Al(C6H15N)Br3(s) (C6H15N = CCN(CC)CC in SMILES notation), molecular crystal, space group Pna21, 4 formula units per primitive cell, an ordered model of a disordered crystal by rev-vdW-DF2 → average Al–Br bond length 2.314 Å, average Al–N bond length 2.011 Å, minimum intermolecular Br–H distance 2.83 Å, minimum intermolecular C–H distance 2.88 Å, shortest intermolecular C···C distance 3.57 Å, minimum intermolecular Al–C distance 4.36 Å